Computed values

Compound & Symmetry & Case & Method & Remark & Result \\
\hline
Cu$_{2}$AgSbTe$_{4}$ & No. 121 & H interstitial & r²SCAN+rVV10 & - & binding energy of a single interstitial H atom -0.74 eV; volume change on inserting one H atom 4.2 Å³; difference in total cell magnetic moment (with minus without one interstitial H atom) 0.00 μB \\
Ga$_{4}$SrO$_{7}$ & No. 15 & H interstitial & r2SCAN & may include the filling of a band & binding energy of a single interstitial H atom -1.55 eV \\
Bi$_{2}$Ca & No. 63 & H interstitial & r²SCAN+rVV10 & - & binding energy of a single interstitial H atom -0.65 eV; volume change on inserting one H atom 5.8 Å³; difference in total cell magnetic moment (with minus without one interstitial H atom) 0.00 μB \\
Hf3N & R-3c & interstitial H & r2SCAN & - & binding energy of a single interstitial H atom 0.59 eV; volume change on inserting one H atom 0.7 Å³; difference in total cell magnetic moment (with minus without one interstitial H atom) 0.00 μB \\
SrMn2P2 & I4/mmm & interstitial H & r2SCAN & - & binding energy of a single interstitial H atom -0.94 eV; volume change on inserting one H atom 2.1 Å³; difference in total cell magnetic moment (with minus without one interstitial H atom) 1 μB \\
Cu$_{2}$Ti$_{3}$ & No. 139 & H interstitial & r2SCAN & - & binding energy of a single interstitial H atom 0.79 eV; volume change on inserting one H atom 2.6 Å³; difference in total cell magnetic moment (with minus without one interstitial H atom) 0.00 μB \\
Hf$_{3}$GeN & No. 63 & H interstitial & r2SCAN & - & binding energy of a single interstitial H atom 0.55 eV; volume change on inserting one H atom 1.2 Å³; difference in total cell magnetic moment (with minus without one interstitial H atom) 0.00 μB \\
Ni$_{2}$ZrSi$_{2}$ & No. 139 & H interstitial & r2SCAN & - & binding energy of a single interstitial H atom -0.66 eV; volume change on inserting one H atom 2.2 Å³; difference in total cell magnetic moment (with minus without one interstitial H atom) 0.00 μB \\
Nb$_{16}$Ba$_{3}$O$_{23}$ & No. 65 & H interstitial & r2SCAN & - & binding energy of a single interstitial H atom 0.50 eV; volume change on inserting one H atom 1.1 Å³; difference in total cell magnetic moment (with minus without one interstitial H atom) 0.00 μB \\
RhMg$_{3}$ & No. 185 & H interstitial & r2SCAN & - & binding energy of a single interstitial H atom 0.33 eV; volume change on inserting one H atom 2.8 Å³; difference in total cell magnetic moment (with minus without one interstitial H atom) 0.00 μB \\
InCu$_{4}$Y & No. 216 & H interstitial & r2SCAN & - & binding energy of a single interstitial H atom -0.56 eV; volume change on inserting one H atom 5.1 Å³; difference in total cell magnetic moment (with minus without one interstitial H atom) 0.00 μB \\
A15 PtNb$_{3}$ & - & H interstitial & r2SCAN & - & binding energy of a single interstitial H atom 0.08 eV; volume change on inserting one H atom 2.7 Å³; difference in total cell magnetic moment (with minus without one interstitial H atom) 0.00 μB \\
A15 Nb$_{3}$Si & No. 223 & H interstitial & r2SCAN & - & binding energy of a single interstitial H atom 0.24 eV; volume change on inserting one H atom 3.3 Å³; difference in total cell magnetic moment (with minus without one interstitial H atom) 0.00 μB \\
MoHf$_{3}$C$_{4}$ & No. 166 & H interstitial & r2SCAN & - & binding energy of a single interstitial H atom -0.78 eV; volume change on inserting one H atom 6.8 Å³; difference in total cell magnetic moment (with minus without one interstitial H atom) 0.00 μB \\
Pd$_{9}$Si$_{2}$ & No. 62 & H interstitial & r2SCAN & - & binding energy of a single interstitial H atom 0.07 eV; volume change on inserting one H atom 2.7 Å³; difference in total cell magnetic moment (with minus without one interstitial H atom) 0.00 μB \\
TaNb2B4 & Immm & interstitial H & r2SCAN & - & binding energy of a single interstitial H atom -0.86 eV; volume change on inserting one H atom 2.3 Å³; difference in total cell magnetic moment (with minus without one interstitial H atom) 0.00 μB \\
TiPt6Ga & P4/mmm & interstitial H & r2SCAN & - & binding energy of a single interstitial H atom -0.69 eV; volume change on inserting one H atom 5.2 Å³; difference in total cell magnetic moment (with minus without one interstitial H atom) 0.00 μB \\
SmCoGa4 & Cmcm & H interstitial defect (H(i)) & r2SCAN & 4f moments left out & binding energy of a single interstitial H atom -0.13 eV; volume change on inserting one H atom 2.9 Å³; difference in total cell magnetic moment (with minus without one interstitial H atom) 0.00 μB \\
MgSnAsP & I212121 & interstitial H & r²SCAN+rVV10 & may include the filling of a band & binding energy of a single interstitial H atom -1.55 eV \\
Cu$_{3}$Pt$_{5}$ & No. 166 & H interstitial & r2SCAN & sensitive to the k-mesh & binding energy of a single interstitial H atom -0.33 eV \\
RhNiAs & No. 99 & H interstitial & r2SCAN & - & binding energy of a single interstitial H atom -0.01 eV; volume change on inserting one H atom 3.5 Å³; difference in total cell magnetic moment (with minus without one interstitial H atom) -0.86 μB \\
Hf3ZrN2 & C2/m & interstitial H & r2SCAN & - & binding energy of a single interstitial H atom 1.15 eV; volume change on inserting one H atom 1.0 Å³; difference in total cell magnetic moment (with minus without one interstitial H atom) 0.00 μB \\
B2 PdAl & Pm-3m & interstitial H & r2SCAN & - & binding energy of a single interstitial H atom -1.15 eV; volume change on inserting one H atom 3.9 Å³; difference in total cell magnetic moment (with minus without one interstitial H atom) 0.00 μB \\
PrCu4Al8 & I4/mmm & interstitial H & r2SCAN & 4f moments left out & binding energy of a single interstitial H atom -0.66 eV; volume change on inserting one H atom 1.6 Å³; difference in total cell magnetic moment (with minus without one interstitial H atom) 0.00 μB \\